We ran PBEsol on orthorhombic Mo-Ir-Co-Al compound MoIrCo5Al (Amm2) (-1.5% (100) biaxial strain) and found that its volume is 11.3 Å³ per atom.
When Rb2LiAuH6 (I4/mmm) is calculated with HSE06, the volume is 16.5 Å³ per atom.
We ran PET-MAD-S 1.6+D3(BJ) (machine-learned potential) on rhombohedral C4Si (R3m) ([0001] axis strained uniaxially by -1.2%) and found that its volume is 7.4 Å³ per atom.
We ran HSE06 on orthorhombic yttrium gallium oxide (Y3GaO6) (Cmc2_1) and found that its volume is 13.2 Å³ per atom.
When rhombohedral scandium indium tin selenide (Sc3In3SnSe8) (R-3m) is calculated with MACE-MPA-0 (machine-learned potential), the volume is 27.8 Å³ per atom.
We ran PBEsol on rhombohedral Co-Fe compound CoFe6 (R-3m) and found that its volume is 9.9 Å³ per atom.
We ran MACE-MPA-0 (machine-learned potential) on orthorhombic bismuth lead niobium oxide (BiPb2NbO6) (Amm2) and found that its volume is 17.6 Å³ per atom.
When monoclinic nickel gallium phosphide (NiGa2P3) (Cm) is calculated with SCAN, the volume is 18.6 Å³ per atom.
We ran r2SCAN on orthorhombic PSnTe2Y4 (Imma) (C2/m ordering, 62% unlike pairs) and found that its volume is 28.2 Å³ per atom.
We ran PET-OMAD-S (machine-learned potential) on orthorhombic W-Nb compound WNb (Cmme) and found that its volume is 16.6 Å³ per atom.
We ran r2SCAN on tetragonal HgSeSn4Te4 (I4mm) and found that its volume is 30.6 Å³ per atom.
We ran HSE06 on trigonal BaFeO8S2 (P-3m1) ([0001] axis strained uniaxially by -1.5%) and found that its volume is 14.5 Å³ per atom.
When tetragonal Cr-Mo-Ag compound Cr2MoAg12 (I4/m) is calculated with PBEsol, the volume is 16.3 Å³ per atom.
When orthorhombic CSe2 (Cmce) (P = 1.5 GPa) is calculated with r2SCAN+rVV10, the volume is 24.9 Å³ per atom.
We ran optPBE-vdW on orthorhombic Ag-Cu-Pt compound Ag3Cu3Pt (Cmcm) (+1% (100) biaxial strain) and found that its volume is 15.3 Å³ per atom.
When trigonal sodium lithium actinium phosphide (NaLi2AcP2) (P-3m1) ([0001] axis strained uniaxially by -0.8%) is calculated with PET-OMat-S (machine-learned potential), the volume is 20.2 Å³ per atom.